Computed values

| Crystal | Space group | Case | Theory | Remark | Result |
|---|---|---|---|---|---|
| C2SiTi6 | P-6 | - | PBEsol | - | density of states within about 0.4 eV of the Fermi energy 0.660 states/eV per atom; formation energy referenced to the P-62m phases of Ti2Si and Ti2C -21.00 meV/atom |
| Ge2Ir | Fm-3m | neutral Ir vacancy (VIr), cell size N_atoms = 24 | LAK | - | density of states within about 0.4 eV of the Fermi energy 0.409 states/eV per atom |
| NiAs-type SeTi | P6_3/mmc | Ti-site Zn (ZnTi), 1/18 substitution | r2SCAN | - | density of states within about 0.4 eV of the Fermi energy 0.721 states/eV per atom |
| LuRhSn | P31m | neutral Lu vacancy (VLu), cell size N_atoms = 27 | r2SCAN+SOC | - | density of states within about 0.4 eV of the Fermi energy 0.538 states/eV per atom |
| TaV2W3 | P4/mmm | neutral V vacancy, 24-atom cell | HSE06 | - | density of states within about 0.4 eV of the Fermi energy 0.685 states/eV per atom |
| Co3NiSi8 | P4/mmm | Co-site Fe (FeCo) (site 1 of 2), 1/12 substitution | r2SCAN+rVV10 | - | density of states within about 0.4 eV of the Fermi energy 0.291 states/eV per atom |
| Al3NiPtRh | I4/mmm | - | HSE06 | - | density of states within about 0.4 eV of the Fermi energy 0.269 states/eV per atom; G_VRH 84.93 GPa; E_VRH 222.8 GPa; VRH Poisson's ratio 0.312; longitudinal acoustic velocity (polycrystalline average) 5.786 km/s; polycrystalline transverse sound velocity 3.025 km/s |
| SrZn2Al6 | P4/mmm | Ba substituting for Sr, 1 in 4 | HSE06 | doubtful | density of states within about 0.4 eV of the Fermi energy 0.357 states/eV per atom |
| Au2Cu2Sn | P4/mbm | neutral Sn vacancy (VSn), cell size N_atoms = 30 | r2SCAN+SOC | - | density of states within about 0.4 eV of the Fermi energy 0.288 states/eV per atom |
| Pt3Al | P4/mbm | Zn substituting for Al, 25% Zn | r2SCAN+SOC | - | density of states within about 0.4 eV of the Fermi energy 0.583 states/eV per atom |
| Zr3FeSi3 | C2/m | Co substituting for Fe, 1 in 6 | r2SCAN | - | density of states within about 0.4 eV of the Fermi energy 0.487 states/eV per atom |
| Co2Fe | R3m | neutral Co vacancy (VCo) (6-fold site), cell size N_atoms = 24 | HSE06 | - | density of states within about 0.4 eV of the Fermi energy 0.329 states/eV per atom; spin polarization near the Fermi level -37.29 %; net magnetic moment of the simulation cell (spin only) 53.13 μB; largest atomic spin magnetic moment 3.354 μB |